Q: What does r2SCAN meta-GGA give for the neutral Va_Cu defect (site 1 of 3) in Sr2Cu4InGe3 (P-4m2) (30-atom simulation cell)?
A: The near-Fermi-level density of states (DOS, window half-width ≈ 0.4 eV) is 0.434 states/eV per atom.

Task: estimate the WC result for Ca2Ru2BC (P4mm).
Answer: near-Fermi-level density of states (DOS, window half-width ≈ 0.4 eV) 0.659 states/eV per atom

Task: estimate the MS0 result for the neutral Va_Rh defect in Fe5Rh (P-3m1) (36-atom simulation cell).
Answer: near-Fermi-level density of states (DOS, window half-width ≈ 0.4 eV) 0.732 states/eV per atom, degree of spin polarisation around EF -5.50 % and maximum local spin moment 2.844 μ_B

Q: What does HSE06 hybrid DFT give for the Ag_Ni defect (site 1 of 2) in Hf2ZrNi2Si3 (C2/m) (site fraction 1/12)?
A: The near-Fermi-level density of states (DOS, window half-width ≈ 0.4 eV) is 0.344 states/eV per atom.

Task: estimate the HSE06+D3(BJ) result for ordered MoReS3.5Se0.5 (Pm).
Answer: near-Fermi-level density of states (DOS, window half-width ≈ 0.4 eV) 0.320 states/eV per atom

Task: estimate the r2SCAN+SOC result for the Pt_Pd defect (11-fold site) in Pd5AuAs (P4/mmm) (site fraction 1/20).
Answer: near-Fermi-level density of states (DOS, window half-width ≈ 0.4 eV) 0.506 states/eV per atom

Q: What does HSE06 hybrid DFT give for the neutral Ti_Al defect (site 2 of 2) in Ti3TaAl4 (C2/m) (32-atom simulation cell)?
A: The near-Fermi-level density of states (DOS, window half-width ≈ 0.4 eV) is 0.558 states/eV per atom.

Q: What does r2SCAN meta-GGA give for NaAgTe2O7 (Imma)?
A: The near-Fermi-level density of states (DOS, window half-width ≈ 0.4 eV) is 0.186 states/eV per atom and the ΔH_mix relative to Ag2Te2O7 (Imma) and Na2Te2O7 (Imma) is -5.604 meV per atom.

Q: What does DFT (PBEsol) give for the B_C defect (site 2 of 8) in WSi7C8 (Pm) (site fraction 1/16)?
A: The near-Fermi-level density of states (DOS, window half-width ≈ 0.4 eV) is 0.181 states/eV per atom.

Task: estimate the r2SCAN+SOC result for a neutral N vacancy (next to 6 Ti) in HfTiInN (P-3m1) (32-atom cell).
Answer: near-Fermi-level density of states (DOS, window half-width ≈ 0.4 eV) 0.501 states/eV per atom

Task: estimate the r2SCAN+D3(BJ) result for the Sb_Pt defect (site 4 of 4) in ordered PtS0.25Se1.75 (P3m1) (site fraction 1/12).
Answer: near-Fermi-level density of states (DOS, window half-width ≈ 0.4 eV) 0.185 states/eV per atom

Q: What does r2SCAN meta-GGA give for the Ba_Sr defect (12-fold site) in Sr9In3O2 (P-3m1) (site fraction 1/18)?
A: The near-Fermi-level density of states (DOS, window half-width ≈ 0.4 eV) is 0.767 states/eV per atom.

Q: What does HSEsol give for the Se_As defect (next to 3 Ga and 1 In) in ordered In0.5Ga1.5NAs (Pm) (site fraction 1/8)?
A: The near-Fermi-level density of states (DOS, window half-width ≈ 0.4 eV) is 0.058 states/eV per atom.

Q: What does r2SCAN meta-GGA give for the Ge_In defect (site 2 of 3) in CoIn6 (P4/mmm) (site fraction 1/24)?
A: The near-Fermi-level density of states (DOS, window half-width ≈ 0.4 eV) is 0.579 states/eV per atom.

Q: What does mTASK give for La2Mo2O7 (I41/amd)?
A: The near-Fermi-level density of states (DOS, window half-width ≈ 0.4 eV) is 0.200 states/eV per atom, the degree of spin polarisation around EF is 100 % and the maximum local spin moment is 1.946 μ_B.

Task: estimate the r2SCAN meta-GGA result for MnTa2S4Se2 (P3m1) (remark: not the ground state).
Answer: near-Fermi-level density of states (DOS, window half-width ≈ 0.4 eV) 0.416 states/eV per atom, degree of spin polarisation around EF -0.49 % and maximum local spin moment 3.359 μ_B

Q: What does DFT (PBEsol) give for the neutral Va_Hf defect (11-fold site) in Hf6SiBi2 (P31m) (27-atom simulation cell)?
A: The near-Fermi-level density of states (DOS, window half-width ≈ 0.4 eV) is 0.472 states/eV per atom.

Task: estimate the AM05 result for ScRhCuAl (F-43m).
Answer: near-Fermi-level density of states (DOS, window half-width ≈ 0.4 eV) 0.557 states/eV per atom

Task: estimate the r2SCAN meta-GGA result for the neutral C_i defect in ordered W1.5Mo0.5CuAl5 (P4/mmm) (32-atom simulation cell).
Answer: near-Fermi-level density of states (DOS, window half-width ≈ 0.4 eV) 0.216 states/eV per atom

Task: estimate the r2SCAN meta-GGA result for Ta substituting for Ca in Ca2Pd3Ga (R-3m) (25% Ta).
Answer: near-Fermi-level density of states (DOS, window half-width ≈ 0.4 eV) 0.598 states/eV per atom

Task: estimate the optB88-vdW result for the Al_Ni defect (site 2 of 4) in Ni7Zn3 (C2/m) (7.14% Al-doped).
Answer: near-Fermi-level density of states (DOS, window half-width ≈ 0.4 eV) 0.990 states/eV per atom, total spin moment per cell 0.030 μ_B and maximum local spin moment 0.004 μ_B

Q: What does DFT-LDA give for the Bi_Sb defect in Pd6SiSb2 (P31m) (site fraction 1/12)?
A: The near-Fermi-level density of states (DOS, window half-width ≈ 0.4 eV) is 0.338 states/eV per atom.

Task: estimate the DFT (PBEsol) result for the Pt_Co defect (site 2 of 2) in FeCo2NiSe6 (R3) (site fraction 1/6).
Answer: near-Fermi-level density of states (DOS, window half-width ≈ 0.4 eV) 0.687 states/eV per atom

Q: What does DFT (PBEsol) give for Cu substituting for Ag (site 1 of 3) in Pd2Ag5 (C2/m) (1 in 20)?
A: The near-Fermi-level density of states (DOS, window half-width ≈ 0.4 eV) is 0.290 states/eV per atom.